Calculations on tetragonal GaMn₂LiO₄ in I4̄2m, No. 121 with LDA+U (remark: not the ground state) yield a net magnetic moment μ of 1.25 Bohr magnetons per atom. With GGA-PBEsol, we obtain for trigonal Sm₂BaO₃ in P3̄m1, No. 164 (on the lattice of BaLa2O3) a net magnetic moment μ of 1.93 Bohr magnetons per atom. With HSE, we obtain for orthorhombic VCa₂O₃ in Immm, No. 71 (-0.8% uniaxial strain along [010]) a net magnetic moment μ of 0.00 Bohr magnetons per atom. With HSE, we obtain for tetragonal Mn₂Sr₂OTe₂F₂ in I4/mmm, No. 139 (-1.5% uniaxial strain along [110]) a net magnetic moment μ of 0.00 Bohr magnetons per atom. Calculations on VAu in P4/nmm with GGA-PBEsol yield a net magnetic moment μ of 0.21 Bohr magnetons per atom. Calculations on CoNi3Ag2 in P2/m with HSE (remark: doubtful: the cell isn't fully relaxed) yield a net magnetic moment μ of 0.80 Bohr magnetons per atom. With HSE, we obtain for Pb2Mn2S3Te in Pm (remark: not the ground state) a net magnetic moment μ of 1.25 Bohr magnetons per atom. With LDA, we obtain for VHfS4 in P-6m2 a net magnetic moment μ of 0.10 Bohr magnetons per atom. With GGA-PBEsol, we obtain for orthorhombic Pt₁₀PrLa in Immm, No. 71 a net magnetic moment μ of 0.15 Bohr magnetons per atom. Calculations on hexagonal CoS in P6₃/mmc, No. 194 (on the lattice of TaS) with mBEEF yield a net magnetic moment μ of 0.50 Bohr magnetons per atom. With GGA-PBEsol, we obtain for FeIrCu2 in P4mm (remark: not the ground state) a net magnetic moment μ of 0.16 Bohr magnetons per atom. With LDA, we obtain for orthorhombic PtRhFeV in Pmmm, No. 47 (remark: doubtful) a net magnetic moment μ of 0.43 Bohr magnetons per atom.